{"compound": "SbBO3", "space_group": "P21/c", "method": "r²SCAN with spin–orbit coupling", "VB spin splitting [meV]": 0.00, "VB spin-splitting coefficient α [eV Å]": 0.00, "spin splitting of the conduction band [meV]": 0.00, "spin-splitting parameter α of the conduction band [eV Å]": 0.00}
{"compound": "Y4GeTeS2", "space_group": "P2/m", "method": "r²SCAN", "imaginary part of the interband dielectric function at 3 eV": 6.6, "imaginary part of the interband dielectric function at 5 eV": 7.1}
{"compound": "Pd5Y2Si2", "space_group": "P4/mmm", "method": "r²SCAN", "elastic shear modulus [GPa]": 57.8, "tensile modulus [GPa]": 152, "Poisson's ratio": 0.32, "crystallographic density Dx [g cm⁻³]": 8.29, "hydrostatic bulk modulus [GPa]": 140, "universal elastic anisotropy index": 0.38}
{"compound": "Os2Ge3", "space_group": "Pbcn", "method": "r²SCAN shifted to the HSE06 gap", "calculated absorption onset relative to the band gap [eV]": 0.20, "energy at which direct absorption first reaches 10 per micrometre [eV]": 1.90, "α at 589 nm (direct transitions only) [per μm]": 36, "photovoltaic efficiency limit of a 0.5 μm film from direct optical transitions [%]": 26.8}
{"compound": "CrTaF6", "space_group": "Fm-3m", "method": "r²SCAN+U", "Ta–F nearest-neighbor distance [Å]": 1.92, "Cr–F nearest-neighbor distance [Å]": 2.30}
{"compound": "Ca7Al3N2", "space_group": "Cmmm", "method": "r²SCAN", "average volume of calcium atoms by Bader partitioning [Å3]": 15.3, "average volume of aluminum atoms by Bader partitioning [Å3]": 45.9, "average volume of nitrogen atoms by Bader partitioning [Å3]": 20.5}
{"compound": "Ce2CuPuS5", "space_group": "Cmc21", "method": "r²SCAN", "ΔHf [eV atom⁻¹]": -2.0}
{"compound": "CrSeS", "space_group": "R3m", "method": "r²SCAN+rVV10", "unscreened plasma frequency [eV]": 3.27, "RMS Fermi velocity [×10⁵ m/s]": 3.91, "product of resistivity and mean free path [×10⁻¹⁶ Ω m²]": 19.1, "smallest principal plasma frequency [eV]": 1.80, "maximum Drude plasma frequency [eV]": 3.79, "resistivity–mean free path product along the best axis [×10⁻¹⁶ Ω m²]": 14.2}
{"compound": "NaGaS2O8", "space_group": "C2/m", "method": "HSE", "calculated minimum direct band gap [eV]": 6.82, "calculated band gap with SOC [eV]": 6.57}
{"compound": "Pa3LiK4S8", "space_group": "R-3m", "method": "r²SCAN+rVV10", "magnitude of the Pa spin magnetic moment with spin-orbit coupling [Bohr magnetons]": 0.91, "net spin magnetisation including spin-orbit coupling [μB per formula unit]": 3.78}
{"compound": "ErNa3Sb2Te6", "space_group": "C2/m", "method": "r²SCAN+rVV10", "ΔHf [eV atom⁻¹]": -0.9}
{"compound": "V2RbAsO8", "space_group": "P-3", "method": "r²SCAN", "4p orbital population per As atom (occupied states)": 1.1, "barycentre of the filled part of the As 4p band referenced to the valence band edge Ev [eV]": -5.61, "2p orbital population per O atom (occupied states)": 4.8, "barycentre of the filled part of the O 2p band referenced to the valence band edge Ev [eV]": -2.09}
{"compound": "CuSrF4", "space_group": "I4/mcm", "method": "HSE", "calculated energy gap [eV]": 5.6}
{"compound": "Mg2Pt3Si", "space_group": "R-3m", "method": "HSE", "calculated band gap with SOC [eV]": 0.00}
{"compound": "Ir3Rh2W3", "space_group": "Immm", "method": "r²SCAN", "reflectance at 450 nm [%]": 65, "reflectance at 550 nm [%]": 63, "reflectance at 633 nm [%]": 64, "reflectance at 650 nm [%]": 65}
{"compound": "MnBi4Se7", "space_group": "Cm", "method": "r²SCAN+rVV10", "effective hole mass along a direction 7° from the a axis [m₀]": 0.94, "hole eff. mass (b direction) [m₀]": 1.1, "effective hole mass along a direction tilted 7° from the normal to the a–b plane [m₀]": 2.8}
{"compound": "LaY4P5", "space_group": "Immm", "method": "r²SCAN", "imaginary part of the interband dielectric function at 3 eV": 8.9, "imaginary part of the interband dielectric function at 5 eV": 9.1}
{"compound": "Ga2SiF6", "space_group": "Fm-3m", "method": "r²SCAN with spin–orbit coupling", "r2SCAN Eg w/ SOC [eV]": 4.65}
{"compound": "C3H10CdCl2O2S", "space_group": "Pna2_1", "method": "r²SCAN+rVV10", "compression modulus [GPa]": 14}
{"compound": "VPaPb2O6", "space_group": "P2_1/c", "method": "r²SCAN", "ΔHf [eV atom⁻¹]": -2.5}
{"compound": "Bi2AgNi", "space_group": "P-3m1", "method": "r²SCAN", "remark": "metallic, and in good metals electrons carry most of the heat", "bulk/shear modulus ratio": 2.81, "longitudinal sound velocity [km s⁻¹]": 3.23, "speed of sound (transverse waves) [km s⁻¹]": 1.59, "average speed of sound [km s⁻¹]": 1.78, "Debye temperature θD [K]": 188, "lower limit of lattice thermal conductivity [W/mK]": 0.45}
{"compound": "Rh3CoTi4", "space_group": "P4/mmm", "method": "r²SCAN", "electric field gradient (EFG) Vzz at cobalt nuclei [×10²¹ V/m²]": 2.13, "asymmetry parameter of the electric field gradient at Co": 0.00, "magnitude of the Co quadrupole coupling constant [MHz]": 21.6, "highest Co NQR frequency [MHz]": 4.63}
{"compound": "MnGe2Te2F2", "space_group": "P-4m2", "method": "r²SCAN", "largest local spin moment inside an integration sphere [Bohr magnetons]": 4.25}
{"compound": "InZrY2N", "space_group": "P4/mmm", "method": "r²SCAN", "reflectance at 450 nm [%]": 53, "reflectance at 550 nm [%]": 52, "reflectance at 633 nm [%]": 51, "reflectance at 650 nm [%]": 51}